DFT results

| Formula | Symmetry | Functional | Result |
|---|---|---|---|
| tetragonal Tl₂GeIBr₃ | I4mm | r2SCAN+SOC | spin-orbit-induced spin splitting in the valence band 0.00 meV; spin-splitting parameter α of the valence band 0.07 eV Å; conduction-band spin splitting 0.00 meV; spin-splitting coefficient αCB 0.06 eV Å |
| trigonal AlZnB | P3̄m1 | r²SCAN | unscreened free-carrier plasma energy ħω_p 7.64 eV; lowest of the three principal unscreened plasma energies 5.27 eV; lowest plasmon energy 5.51 eV; Q_LSP (−ε′/ε″) at 633 nm 0.91; solar absorptivity of the opaque material 23 %; VLT (10 nm film) 15 % |